Crystal, Symmetry, System, Theory, Remark, Result
VIr₂ (001) surface, I4₁/amd, 5.8-Å-thick slab, DFT-LDA, -, work function 5.38 eV
Ca₃SO₅, Imm2, -, MACE-MPA-0 (machine-learned potential), -, bulk modulus 77 GPa
RhCu₄Al₅, P4/m, -, MACE-MPA-0 (machine-learned potential), -, volume 13.2 Å³ per atom
CoNbGe₂ (100) surface, P4/nmm, 12.9-Å-thick slab, r²SCAN+rVV10, -, work function 4.57 eV
4H-silicon carbide, P6₃mc, "point defect Fe_Si (site 2 of 2), 1 in every 16 substituted", MACE-MPA-0 (machine-learned potential), -, substitution energy 2.76 eV
Rh₂Al₅, P6₃/mmc, "point defect Mo_Rh (12-fold site), 1 in every 8 substituted", r²SCAN+SOC, -, density of states within about 0.4 eV of the Fermi level 0.300 states/eV per atom
Hf₂Nb₂C₃, C2/m, -, r²SCAN+SOC, -, density of states within about 0.2 eV of the Fermi level 0.297 states/eV per atom
Ge₂Si₃ (001) surface, C2/c, H-capped slab of thickness 15.5 Å, WC, -, electron affinity 3.65 eV
TiNbMoGa, P4mm, -, DFT (r2SCAN), -, lattice constant a 3.276 Å; lattice constant c 6.014 Å
PdPt₂Sb₂ (112̄0) surface, R3̄m, 8.0-Å-thick slab, r²SCAN+SOC, -, work function 4.76 eV
VMoC, P3m1, -, SOGGA11, -, elastic constant C33 419.8 GPa; elastic constant C44 100.3 GPa; Poisson's ratio (Hill average) 0.247
Cs₄RhO₄ (010) surface, C2/m, 9.9-Å-thick slab, AM05, -, electron affinity 2.58 eV
Y₅HfN₆ (010) surface, C2/m, 5.1-Å-thick slab, DFT (PBEsol), -, work function 2.41 eV
Al7P2As3Sb2, R3m, -, optPBE-vdW, -, calculated widest gap near the Fermi level 0.478 eV; calculated gap between filled and empty levels 0.478 eV
double perovskite MgLa₂TiO₆, -, "point defect Pb_La, 1 in every 8 substituted", hybrid DFT (HSE06), -, calculated widest gap near the Fermi level 2.768 eV; calculated gap between filled and empty levels 1.120 eV; net spin moment of the cell 1 μB; largest spin moment on one atom 0.181 μB
Sn₄GeSi₇, Cm, "neutral point defect V_Sn (site 4 of 4), 36-atom cell, μ_i = μ_i(pure element)", hybrid DFT (HSE06), doubtful: it includes the strain energy of another functional's geometry, formation energy 1.04 eV